First-principles data

Within r2SCAN, monoclinic NbRbF₅ (No. 15) is found to have an electron band mass of 5.30 mₑ.

monoclinic ZnGe₂Br₆ (No. 15) was studied in r²SCAN+rVV10, where its electron band mass equals 0.50 mₑ.

monoclinic Mn₂CrP₃O₁₂ (No. 15) was studied in r²SCAN+U, where its electron band mass equals 1.50 mₑ.

WBr3Cl (P-1) was studied in r²SCAN+U+rVV10, where its electron band mass equals 5.00 mₑ.

Within r²SCAN+rVV10, monoclinic BePH₃ (No. 5) is found to have an electron band mass of 0.73 mₑ.

Within r2SCAN, monoclinic BeLuRbF₆ (No. 11) is found to have an electron band mass of 0.57 mₑ.

Within r2SCAN, tetragonal PdSO₄ (palladous sulfate) (No. 84) is found to have an electron band mass of 9.30 mₑ.

Rb2SnTe3 (P-1) was studied in r²SCAN+rVV10, where its electron band mass equals 1.30 mₑ.

cubic InRhZrMg (No. 216) was studied in r2SCAN, where its electron band mass equals 0.78 mₑ.

trigonal MoCeF₆ (No. 149) was studied in r²SCAN+U, where its electron band mass equals 35.00 mₑ.

monoclinic VRbCl₆ (No. 12) was studied in r²SCAN+rVV10, where its electron band mass equals 2.90 mₑ.

monoclinic NpSr₃Na₂S₆ (No. 12) was studied in r²SCAN+rVV10, where its electron band mass equals 11.00 mₑ.

TlFeP3O9 (P1) was studied in r²SCAN+U, where its electron band mass equals 12.00 mₑ.

Yb(BH4)2 (Fddd) was studied in r2SCAN, where its electron band mass equals 0.51 mₑ.

Within r²SCAN+U, monoclinic Fe₂BiCeO₆ (No. 7) is found to have an electron band mass of 10.00 mₑ.

orthorhombic NaCa₄B₃O₉ (No. 40) was studied in r2SCAN, where its electron band mass equals 0.59 mₑ.